Task: estimate the r2SCAN result for an In atom (bonded to 5 O; 3.66 Å from the defect) at interstitial H (charge +1; as a hydroxyl; nearest metals Ga at 2.6 Å, In at 2.8 Å, Ga at 2.9 Å, Zn at 3.0 Å and Zn at 3.4 Å) in amorphous InGaZnO4 of low density (4.75 g/cm³) (remark: such values missed their lab check, which had only other elements; a learned potential made the glass).
Answer: C_Q (e²qQ/h) of ¹¹⁵In 238 MHz and η (EFG) 0.81

Task: estimate the r2SCAN result for an interstitial Al atom in GaAs (charge state +3).
Answer: isotropic on-site force constant of Al 7.7 eV/Å²

Q: What does ωB97X-D3(BJ) give for the gas-phase reaction HfI4 + SiH(OSiH3)3 → Hf(Si(OSiH3)3)I3 + HI (second reactant: a molecular model of a hydride; surface modeled: silica) (remark: the new group bends back onto the metal, which a surface may not allow)?
A: The 298 K reaction entropy at 1 bar is -30.6 J/(mol K) and the zero-point vibrational energy contribution to the heat of reaction is -8.2 kJ mol⁻¹.

Q: What does PBE0-D3(BJ) give for gaseous [MgMe2]2?
A: The shortest Mg–C bond distance between the central atom and a ligand is 2.083 Å, the maximum Mg-C distance between the central atom and its ligands is 2.244 Å, the intrinsic atomic orbital (IAO) charge of the central Mg atom is 1.46 e, the central-atom Mg charge from Bader charge analysis is 1.63 e and the M···M distance (M = central atom) is 2.709 Å.

Task: estimate the a collision-limit estimate on ωB97M-V//PBE0-D3(BJ) result for the gas-phase reaction Mo(NtBu)2Et2 → Mo(NtBu)2Et + Et (remark: not checked against measurements).
Answer: upper limit of log10 k∞ (k∞ in s⁻¹) at 200 °C -8.2, upper limit of log10 k∞ (k∞ in s⁻¹) at 300 °C -3.2 and upper limit of log10 k∞ (k∞ in s⁻¹) at 400 °C 0.3

Q: What does r2SCAN give for an O atom (bonded to 3 In and 1 Zn; 3.33 Å from the defect) at an O vacancy (charge 0; the missing O was bonded to 3 In and 1 Zn; nearest metals Zn at 1.6 Å, In at 1.9 Å, In at 2.5 Å, In at 2.9 Å and In at 3.1 Å) in a-InGaZnO (In:Ga:Zn = 3:1:2) (remark: not checked against measurements; a learned potential made the glass; it may ionize in a larger cell; with the core hole its sign may differ)?
A: The initial-state O 1s core-level binding energy shift relative to the O average in the defect-free film is 0.07 eV and the initial-state ΔBE(O 1s) vs. the same atom without the defect is 0.33 eV.

Task: estimate the r2SCAN result for a Fe-for-Al substitution in CsCl-type NiAl (remark: not checked against measurements).
Answer: elastic dipole P, with P_ij = P δ_ij (positive for expansion of the host) -0.6 eV

Q: What does DD-RSH-CAM give for a Mg-for-Si substitution in beta-Si3N4 (P6_3/m)?
A: The photoluminescence linewidth at 300 K for recombination of a conduction-band electron with the defect in charge state -1 is 0.75 eV.

Task: estimate the a collision-limit estimate on ωB97M(2)//PBE0-D3(BJ) result for the gas-phase reaction AlMe2I → AlMe2 + I (remark: not checked against measurements).
Answer: upper limit of log10 k∞ (k∞ in s⁻¹) at 200 °C -24.3, upper limit of log10 k∞ (k∞ in s⁻¹) at 300 °C -17.3 and upper limit of log10 k∞ (k∞ in s⁻¹) at 400 °C -12.3

Task: estimate the transition-state theory on rev-vdW-DF2//r2SCAN+rVV10 result for the reaction Ru(PhEt)(Et-chd) → Ru(PhEt)* + Et-chd* (Ru(PhEt)(Et-chd) = (1-ethyl-1,4-cyclohexadiene)(ethylbenzene)ruthenium) at a full inhibitor layer of aniline (bound by aniline → C6H6N* + ½ H2; 1.9 per nm²), less one molecule per cell, on Ru(0001) (clean surface) (1.57 nm² surface unit cell, gas-phase pressure of 10 Pa) (remark: not checked against measurements; from a constrained structure, not a true saddle; with estimated vibrations).
Answer: activation energy of the reaction from the adsorbed state, from the local Arrhenius slope at 250 °C 1.87 eV, log10(k/s⁻¹) from the adsorbed state at 250 °C -4.9, log10 of the back-reaction rate constant in s⁻¹ at 250 °C -2.0 and log10 of the site-normalised forward rate (s⁻¹) at 250 °C, reverse step neglected -4.9

Task: estimate the rev-vdW-DF2 result for the reaction Al(N(CH3)2)* + H* → Al* + HN(CH3)2* on Al-terminated θ-CuAl2(001) (remark: this method missed its lab check; the saddle is only one stage's, and another may be higher; DFT didn't follow the whole path).
Answer: activation energy relative to the separately adsorbed reactants 1.30 eV

Q: What does HSE06 (partly with r2SCAN force constants) + T-matrix and Boltzmann transport give for a Be-for-C substitution in 4H-SiC (P6_3mc) (4H structure, beryllium shifted off the quasicubic carbon site to an interstitial-like position next to the vacancy, 1×10²⁰ defects per cm³ in the +4 charge state, ignoring scattering by free carriers) (remark: the same calculation in r2SCAN missed its lab check on dopants that give free carriers; the defect's scattering is probably a little low; from a small supercell, whose images affect the defect strongly)?
A: The mode-averaged phonon-defect scattering rate at ν = 2 THz is 0.27 ns⁻¹, the mode-averaged phonon-defect scattering rate at ν = 3 THz is 2.0 ns⁻¹, the mode-averaged phonon-defect scattering rate at ν = 4 THz is 41 ns⁻¹, the mode-averaged phonon-defect scattering rate at ν = 6 THz is 210 ns⁻¹, the mode-averaged phonon-defect scattering rate at ν = 8 THz is 130 ns⁻¹ and the mode-averaged phonon-defect scattering rate at ν = 12 THz is 150 ns⁻¹.